Co4Fe3Ga (space group #123) by r2SCAN+DMFT at 600 K with a fixed double counting, paramagnetic, with an assumed rate for phonons -> ρ(T = 600 K) calculated within DMFT 136 micro-ohm cm, paramagnetic DMFT Seebeck coefficient at 600 K -8 μV K⁻¹
Fe4Ge2Ho (space group #136) by r2SCAN+DMFT at 600 K with a fixed double counting, paramagnetic, with an assumed rate for phonons -> ρ(T = 600 K) calculated within DMFT 170 micro-ohm cm
Fe7Ti (space group #229) by r2SCAN+DMFT at 600 K with a fixed double counting, paramagnetic, with an assumed rate for phonons -> ρ(T = 600 K) calculated within DMFT 83 micro-ohm cm, paramagnetic DMFT Seebeck coefficient at 600 K 4 μV K⁻¹
Co8NbZr3 (space group #160) by r2SCAN+DMFT at 600 K with a fixed double counting, paramagnetic, with an assumed rate for phonons (remark: with mostly assumed scattering) -> ρ(T = 600 K) calculated within DMFT 57 micro-ohm cm, DMFT Seebeck coefficient at 600 K -3.7 μV K⁻¹
VFe3Si2 (space group P-3m1) by r2SCAN+DMFT at 600 K with a fixed double counting, paramagnetic, with an assumed rate for phonons (remark: with mostly assumed scattering) -> ρ(T = 600 K) calculated within DMFT 197 micro-ohm cm
kagome iron germanide by r2SCAN+DMFT at 600 K with a fixed double counting, paramagnetic, with an assumed rate for phonons -> ρ(T = 600 K) calculated within DMFT 99 micro-ohm cm
Al5Mn4Ru (space group #47) by r2SCAN+DMFT at 600 K with a fixed double counting, paramagnetic, with an assumed rate for phonons -> ρ(T = 600 K) calculated within DMFT 141 micro-ohm cm, DMFT Seebeck coefficient at 600 K -10.6 μV K⁻¹
FeCo2Sn3 (space group Pmma) by r2SCAN+DMFT at 600 K with a fixed double counting, paramagnetic, with an assumed rate for phonons -> ρ(T = 600 K) calculated within DMFT 92 micro-ohm cm
AlDyFe2 (space group #164) by r2SCAN+DMFT at 600 K with a fixed double counting, paramagnetic, with an assumed rate for phonons -> ρ(T = 600 K) calculated within DMFT 151 micro-ohm cm, DMFT Seebeck coefficient at 600 K -2.1 μV K⁻¹
Ge2LuMn (space group #65) by r2SCAN+DMFT at 600 K with a fixed double counting, paramagnetic, with an assumed rate for phonons -> ρ(T = 600 K) calculated within DMFT 232 micro-ohm cm, DMFT Seebeck coefficient at 600 K -8.4 μV K⁻¹
CoGa (space group #4) by r2SCAN+DMFT at 600 K with a fixed double counting, paramagnetic, with an assumed rate for phonons (remark: with mostly assumed scattering) -> ρ(T = 600 K) calculated within DMFT 112 micro-ohm cm
CoRu (space group #51) by r2SCAN+DMFT at 600 K with a fixed double counting, paramagnetic, with an assumed rate for phonons (remark: with mostly assumed scattering) -> ρ(T = 600 K) calculated within DMFT 22 micro-ohm cm